Simulation summary

YScB$_4$ [Pmma, orthorhombic] (SL with (m, n) = (2, 2)) was studied in hybrid DFT (HSE06) (remark: doubtful: it includes the strain energy of another functional's geometry), where its formation energy equals -0.74 eV/atom.